First-principles data

DFT (r2SCAN) predicts that ScRhCoSi2 (C2, #5) has a density of states within about 0.4 eV of the Fermi energy of 0.469 states/eV per atom and a relative energy E_rel (reference: I-4m2 ordering) of -8.056 meV per atom.
optPBE-vdW gives TiMnV4Mo2 (Pmmn, #59) a density of states within about 0.4 eV of the Fermi energy of 1.089 states/eV per atom.
PBEsol+SOC gives CsCl-type MnRh (moments aligned ↑↑↓) a density of states within about 0.4 eV of the Fermi energy of 0.985 states/eV per atom, a largest atomic spin magnetic moment of 3.452 μ_B, a maximum absolute site-resolved orbital moment m_orb of 0.025 μ_B and an E − E(FM start) of 2.451 meV per Mn atom. When MnRh (tetragonal CuAu (L1_0) type, P4/mmm) is measured, the ordered moment is 2.3 μB (for Mn, 77 K, neutron diffraction).
MVS gives Ni5Al6 (Immm, #71) (+2% biaxial strain parallel to (001), zero out-of-plane strain) a density of states within about 0.4 eV of the Fermi energy of 0.403 states/eV per atom.